| crystal | space group | case | functional | remark | result | experiment |
|---|---|---|---|---|---|---|
| CaCdZn2O4 | Amm2 | - | MACE-MPA-0 (machine-learned potential) | - | polycrystalline shear wave velocity 2.090 km/s; θD from the mean sound velocity 282.8 K | - |
| LiNbO3-type magnesium metasilicate | - | - | r2SCAN | - | unit cell dimension a 4.825 Å; cell length c 12.43 Å | - |
| InGaAl2O6 | R3 | nitrogen substitutional on oxygen (3-fold site), N doping level: 8.33% | HSE06@PBE | doubtful | theoretical largest eigenvalue gap in the neighborhood of the Fermi level 2.275 eV | - |
| HfScN2 | P4/mmm | - | PBEsol | - | volume 11.2 Å³ per atom | - |
| CsRbClI | R3m | (11-20)-oriented surface, 10.2 Å thick | vdW-DF-cx | - | electron affinity χ 1.12 eV | - |
| PbBi2Te4 | R3m | sheet, 1 layer | LDA | doubtful | electron affinity χ 5.63 eV | - |
| Sc2Sb2S3Te3 | Cm | - | rev-vdW-DF2 | doubtful: it includes the strain energy of another functional's geometry | E_form -0.83 eV per atom | - |
| Sn5Si | P-3m1 | neutral Cu interstitial, 36-atom cell, Sn-rich | LDA | doubtful: it includes the strain energy of another functional's geometry | ΔEf 1.20 eV | - |
| magnesium oxide (MgO) | - | (1 1 0)-oriented surface, 8.9 Å thick | PBE0@PBE | - | ionization potential 6.38 eV | MgO (Fm-3m): ionisation energy = 6.7 eV (MIES) |
| CdZnTe2 | P3m1 | (11-20)-oriented surface, 4.5 Å thick | WC | - | ionization potential 5.69 eV | - |
| In5N4As | Imm2 | (1 0 0)-oriented surface, 7.3 Å thick | r2SCAN | - | electron affinity χ 4.55 eV | - |
| CdSb-type zinc monoantimonide | - | - | r2SCAN | - | theoretical band gap 0.35 eV | band gap = 0.5 eV (298 K) |
| LiPdGa2 | Fm-3m | neutral lithium vacancy, supercell of 32 atoms | r2SCAN | - | electronic DOS in a window of about ±0.4 eV centered on the Fermi energy 0.238 states/eV per atom | - |
| rocksalt scandium nitride | Fm-3m | (1 1 0)-oriented surface, 16.0 Å thick | HSE06 | - | theoretical band gap 1.00 eV | bulk ScN (Fm-3m): band gap = 0.9 eV |
| Ti2NbN3 | I4/mmm | (0 0 1)-oriented surface, 6.4 Å thick | r2SCAN | - | surface energy σ 1.56 J/m^2 | - |
| alpha-magnesium hydride | P4_2/mnm | (0 0 1)-oriented surface, 15.0 Å thick | HSE06@PBE | - | theoretical smallest direct gap 5.085 eV | - |